Compound & Symmetry & Theory & Result \\
\hline
V5W4Al & P4/mmm & DFT-r2SCAN & imaginary part of the interband dielectric function at 3 eV 20; imaginary part of the interband dielectric function at 5 eV 19 \\
Ag$_{2}$Au$_{4}$In & I4/mmm & DFT-r2SCAN & imaginary part of the interband dielectric function at 0.5 eV 114; imaginary part of the interband dielectric function at 0.75 eV 44; imaginary part of the interband dielectric function at 1 eV 31; imaginary part of the interband dielectric function at 1.25 eV 17; imaginary part of the interband dielectric function at 1.5 eV 11; imaginary part of the interband dielectric function at 2 eV 6.9 \\
LaCu$_{2}$InSi & P4/nmm & DFT-r2SCAN & imaginary part of the interband dielectric function at 3 eV 13; imaginary part of the interband dielectric function at 5 eV 7.7 \\
La$_{8}$PdAg$_{2}$ & C2/m & DFT-r2SCAN & imaginary part of the interband dielectric function at 0.5 eV 96; imaginary part of the interband dielectric function at 0.75 eV 68; imaginary part of the interband dielectric function at 1 eV 50; imaginary part of the interband dielectric function at 1.25 eV 40; imaginary part of the interband dielectric function at 1.5 eV 33; imaginary part of the interband dielectric function at 2 eV 20 \\
TiNbAl & P6$_{3}$/mmc & DFT-r2SCAN & imaginary part of the interband dielectric function at 0.5 eV 62; imaginary part of the interband dielectric function at 0.75 eV 50; imaginary part of the interband dielectric function at 1 eV 39; imaginary part of the interband dielectric function at 1.25 eV 33; imaginary part of the interband dielectric function at 1.5 eV 33; imaginary part of the interband dielectric function at 2 eV 25 \\
Sr$_{2}$MgAg$_{2}$ & P4/mbm & DFT-r2SCAN & imaginary part of the interband dielectric function at 3 eV 4.1; imaginary part of the interband dielectric function at 5 eV 2.1 \\
PtIrSe4 & P2/m & r2SCAN+rVV10 & imaginary part of the interband dielectric function at 0.5 eV 17; imaginary part of the interband dielectric function at 0.75 eV 21; imaginary part of the interband dielectric function at 1 eV 29; imaginary part of the interband dielectric function at 1.25 eV 20; imaginary part of the interband dielectric function at 1.5 eV 15; imaginary part of the interband dielectric function at 2 eV 16 \\
La$_{3}$AgIn$_{12}$ & P4/mmm & DFT-r2SCAN & imaginary part of the interband dielectric function at 3 eV 8.5; imaginary part of the interband dielectric function at 5 eV 5.7 \\
LiPdCd & P3m1 & DFT-r2SCAN & imaginary part of the interband dielectric function at 3 eV 8.7; imaginary part of the interband dielectric function at 5 eV 3.4 \\
BaAgIn$_{2}$Sn & Imm2 & DFT-r2SCAN & imaginary part of the interband dielectric function at 3 eV 15; imaginary part of the interband dielectric function at 5 eV 5.3 \\
Hf$_{2}$PdPt$_{3}$ & Pmc2$_{1}$ & DFT-r2SCAN & imaginary part of the interband dielectric function at 0.5 eV 44; imaginary part of the interband dielectric function at 0.75 eV 38; imaginary part of the interband dielectric function at 1 eV 37; imaginary part of the interband dielectric function at 1.25 eV 32; imaginary part of the interband dielectric function at 1.5 eV 31; imaginary part of the interband dielectric function at 2 eV 23 \\
LaMgSi$_{2}$ & I4$_{1}$/amd & DFT-r2SCAN & imaginary part of the interband dielectric function at 0.5 eV 40; imaginary part of the interband dielectric function at 0.75 eV 32; imaginary part of the interband dielectric function at 1 eV 28; imaginary part of the interband dielectric function at 1.25 eV 24; imaginary part of the interband dielectric function at 1.5 eV 21; imaginary part of the interband dielectric function at 2 eV 20 \\
Ca$_{5}$LaIn$_{6}$ & Cmmm & DFT-r2SCAN & imaginary part of the interband dielectric function at 3 eV 8.4; imaginary part of the interband dielectric function at 5 eV 4.2 \\
LaNiAuGa$_{2}$ & P4/nmm & DFT-r2SCAN & imaginary part of the interband dielectric function at 3 eV 9.3; imaginary part of the interband dielectric function at 5 eV 8.6 \\
Sc2NiAs2 & P63/mmc & DFT-r2SCAN & imaginary part of the interband dielectric function at 3 eV 12; imaginary part of the interband dielectric function at 5 eV 9.2 \\
RbLuCuTe$_{3}$ & Cmcm & r2SCAN+rVV10 & imaginary part of the interband dielectric function at 3 eV 3.5; imaginary part of the interband dielectric function at 5 eV 5.6 \\
ScTi$_{3}$Pd$_{12}$ & P4/mmm & DFT-r2SCAN & imaginary part of the interband dielectric function at 0.5 eV 2.2; imaginary part of the interband dielectric function at 0.75 eV 8.1; imaginary part of the interband dielectric function at 1 eV 19; imaginary part of the interband dielectric function at 1.25 eV 36; imaginary part of the interband dielectric function at 1.5 eV 46; imaginary part of the interband dielectric function at 2 eV 48 \\
Pd$_{15}$AuIn$_{4}$ & P4/mmm & DFT-r2SCAN & imaginary part of the interband dielectric function at 3 eV 9.8; imaginary part of the interband dielectric function at 5 eV 5.6 \\
Cu3Zn7 & C2/m & DFT-r2SCAN & imaginary part of the interband dielectric function at 0.5 eV 13; imaginary part of the interband dielectric function at 0.75 eV 4.4; imaginary part of the interband dielectric function at 1 eV 2.9; imaginary part of the interband dielectric function at 1.25 eV 11; imaginary part of the interband dielectric function at 1.5 eV 25; imaginary part of the interband dielectric function at 2 eV 21 \\
NbPd2Te3 & P21/m & r2SCAN+rVV10 & imaginary part of the interband dielectric function at 3 eV 14; imaginary part of the interband dielectric function at 5 eV 6.5 \\
TmIn & Pm-3m & DFT-r2SCAN & imaginary part of the interband dielectric function at 3 eV 12; imaginary part of the interband dielectric function at 5 eV 3.6 \\
RhPt4Zn5 & P4/mmm & DFT-r2SCAN & imaginary part of the interband dielectric function at 0.5 eV 60; imaginary part of the interband dielectric function at 0.75 eV 37; imaginary part of the interband dielectric function at 1 eV 28; imaginary part of the interband dielectric function at 1.25 eV 24; imaginary part of the interband dielectric function at 1.5 eV 20; imaginary part of the interband dielectric function at 2 eV 16 \\
BaSrIrO$_{4}$ & I4mm & DFT-r2SCAN & imaginary part of the interband dielectric function at 0.5 eV 0.29; imaginary part of the interband dielectric function at 0.75 eV 0.10; imaginary part of the interband dielectric function at 1 eV 0.10; imaginary part of the interband dielectric function at 1.25 eV 0.25; imaginary part of the interband dielectric function at 1.5 eV 0.27; imaginary part of the interband dielectric function at 2 eV 0.69 \\
SrPdAl3 & Cmcm & DFT-r2SCAN & imaginary part of the interband dielectric function at 3 eV 10; imaginary part of the interband dielectric function at 5 eV 5.1 \\
Sr3In2Ga3 & Cmcm & DFT-r2SCAN & imaginary part of the interband dielectric function at 3 eV 14; imaginary part of the interband dielectric function at 5 eV 4.1 \\
Y$_{2}$IrAl & P2$_{1}$/m & DFT-r2SCAN & imaginary part of the interband dielectric function at 0.5 eV 70; imaginary part of the interband dielectric function at 0.75 eV 57; imaginary part of the interband dielectric function at 1 eV 43; imaginary part of the interband dielectric function at 1.25 eV 31; imaginary part of the interband dielectric function at 1.5 eV 25; imaginary part of the interband dielectric function at 2 eV 13 \\
Ti3CrRh2 & P4/mmm & DFT-r2SCAN & imaginary part of the interband dielectric function at 3 eV 23; imaginary part of the interband dielectric function at 5 eV 11 \\
VMnB$_{4}$ & P6/mmm & DFT-r2SCAN & imaginary part of the interband dielectric function at 3 eV 13; imaginary part of the interband dielectric function at 5 eV 7.4 \\
Rh$_{5}$Ge$_{2}$As & Pbam & DFT-r2SCAN & imaginary part of the interband dielectric function at 0.5 eV 67; imaginary part of the interband dielectric function at 0.75 eV 56; imaginary part of the interband dielectric function at 1 eV 34; imaginary part of the interband dielectric function at 1.25 eV 31; imaginary part of the interband dielectric function at 1.5 eV 28; imaginary part of the interband dielectric function at 2 eV 21 \\
MnNiP$_{4}$ & P2/m & DFT-r2SCAN & imaginary part of the interband dielectric function at 3 eV 16; imaginary part of the interband dielectric function at 5 eV 15 \\
Th2TlH4 & I4/mcm & DFT-r2SCAN & imaginary part of the interband dielectric function at 3 eV 8.5; imaginary part of the interband dielectric function at 5 eV 11 \\
Ta5NbPt2 & P-4m2 & DFT-r2SCAN & imaginary part of the interband dielectric function at 3 eV 17; imaginary part of the interband dielectric function at 5 eV 10 \\